DFT results

Formula & Case & Method & Remark & ΔH_298K for the reaction [eV] \\
\hline
reaction Rh(acac)(cod)(g) + 23/4 HCHO(g) → Rh(s) + 27/4 CH2CO(g) + CO(g) + 17/4 CH4(g) & acac: acetylacetonate, cod: 1,5-cyclooctadiene & ωB97M(2) with measured sublimation enthalpies & the same calculation in ωB97M-V missed its lab check & 1.50 \\
reaction Mo(CH2CHCH2)Cp(CO)2(g) + 18 H2O(g) → Mo(s) + 10 CO2(g) + 23 H2(g) & - & CCSD(T) with measured sublimation enthalpies & - & 6.34 \\
reaction Ti(CH3)2Cp2(g) + 3 Al(CH3)3(g) + 13/2 H2(g) → Al3Ti(s) + 2 CpH(g) + 11 CH4(g) & - & ωB97M(2) with measured sublimation enthalpies and rev-vdW-DF2's formation energy of the solid & the same calculation in ωB97M-V missed its lab check & -6.16 \\
reaction IrCl(CO)3(g) + 1/2 Zn(C2H5)2(g) → Ir(s) + 1/2 ZnCl2(g) + 1/2 C2H4(g) + 1/2 C2H6(g) + 3 CO(g) & - & ωB97M-V with measured sublimation enthalpies & this method missed its lab check & 0.23 \\
overall ALD reaction Ru(PF$_3$)$_5$(g) + 15 HCHO(g) → Ru(s) + 15 CO(g) + 5 PH$_3$(g) + 15 HF(g) & - & ωB97M-V with measured sublimation enthalpies & this method missed its lab check & 9.96 \\
reaction Ni(dmap)2(g) + 2 SiH3Cl(g) → NiSi2(s) + 2 CH3N(CH3)CH2C(CH3)O(g) + 3 H2(g) + 2 HCl(g) & dmap: 1-dimethylamino-2-propoxide & CCSD(T) with measured sublimation enthalpies and rev-vdW-DF2's formation energy of the solid & - & 1.33 \\
reaction RuCp2(g) + Al(CH3)3(g) + 1.265 H2(g) → RuAl(s) + 37/17 CpH(g) + 36/17 CH4(g) & - & CCSD(T) with measured sublimation enthalpies and rev-vdW-DF2's formation energy of the solid & - & -1.57 \\
reaction WOF4(g) + 5 SiH2I2(g) → WSi2(s) + 2 SiF2(g) + SiO(g) + 10 HI(g) & - & ωB97M-V with measured sublimation enthalpies and rev-vdW-DF2's formation energy of the solid & this method missed its lab check & 5.17 \\
reaction MoCl$_5$(g) + 13/4 SiH$_3$CH$_3$(g) → MoSi$_2$(s) + 5/4 SiCl$_4$(g) + 13/4 H$_2$(g) + 13/4 CH$_4$(g) & - & ωB97M(2) with measured sublimation enthalpies and rev-vdW-DF2's formation energy of the solid & the same calculation in ωB97M-V missed its lab check & -7.00 \\
the reaction TiCpCl3(g) + 10 SiHCl3(g) → TiSi2(s) + 7 SiCl4(g) + SiCl2(g) + 5/2 C2H4(g) + H2(g) + 3 HCl(g) & - & CCSD(T) with measured sublimation enthalpies and rev-vdW-DF2's formation energy of the solid & - & 4.20 \\